First-principles data

When AgSc2PuO8 [C2/m] is calculated with r2SCAN meta-GGA, the magnetic moment is 0.00 μB/atom.
We ran r2SCAN+rVV10 on CsGaPu2Cl8 [P2/m] and found that its magnetic moment is 0.83 μB/atom.
We ran r2SCAN meta-GGA on Y3Co4Ge4 [I-43m] and found that its magnetic moment is 0.00 μB/atom.
When K3Mn2InCl9 [P-3m1] is calculated with r2SCAN+U+rVV10, the magnetic moment is 0.00 μB/atom.
We ran r2SCAN meta-GGA on LiAc2PtO6 [P21/c] and found that its magnetic moment is 0.10 μB/atom.
We ran r2SCAN+U on KTlUBr6 [P-31c] and found that its magnetic moment is 0.22 μB/atom.
When CsCr(PO4)2 [P-3] is calculated with r2SCAN+U, the magnetic moment is 0.08 μB/atom.
We ran r2SCAN+U on Ag2Ni2AsO6 [C2/m] and found that its magnetic moment is 0.27 μB/atom.
We ran r2SCAN meta-GGA on FePd5Cu6 [Immm] and found that its magnetic moment is 0.35 μB/atom.
When MoMn4Ga [F-43m] is calculated with r2SCAN meta-GGA, the magnetic moment is 0.00 μB/atom.
When Sc2Co2Al [Immm] is calculated with r2SCAN meta-GGA, the magnetic moment is 0.00 μB/atom.
We ran r2SCAN+rVV10 on Ba2InZrS5 [Cmc21] and found that its magnetic moment is 0.00 μB/atom.
When KNaMoF6 [P-31c] is calculated with r2SCAN+U, the magnetic moment is 0.22 μB/atom.
When MnPa2S6 [Pnnm] is calculated with r2SCAN+rVV10, the magnetic moment is 0.00 μB/atom.
When Na3Sr2TcO6 [C2/m] is calculated with r2SCAN meta-GGA, the magnetic moment is 0.00 μB/atom.
We ran r2SCAN meta-GGA on La5Pb3I [P63/mcm] and found that its magnetic moment is 0.22 μB/atom.
We ran r2SCAN meta-GGA on RaEuHfZrO6 [F-43m] and found that its magnetic moment is 0.70 μB/atom.
When AlNpO3 [R-3c] is calculated with r2SCAN meta-GGA, the magnetic moment is 0.00 μB/atom.
We ran r2SCAN meta-GGA on VMnNiIr [Pmmm] and found that its magnetic moment is 0.60 μB/atom.
We ran r2SCAN meta-GGA on Ba8NiAu2 [C2/m] and found that its magnetic moment is 0.01 μB/atom.
When Pu3Co [Cmcm] is calculated with r2SCAN meta-GGA, the magnetic moment is 0.00 μB/atom.
We ran r2SCAN meta-GGA on TaVNiIr [Pmmm] and found that its magnetic moment is 0.00 μB/atom.
We ran r2SCAN meta-GGA on Pb4Os6O19 [I23] and found that its magnetic moment is 0.00 μB/atom.
When TiNi9Zn2 [P4/mmm] is calculated with r2SCAN meta-GGA, the magnetic moment is 0.24 μB/atom.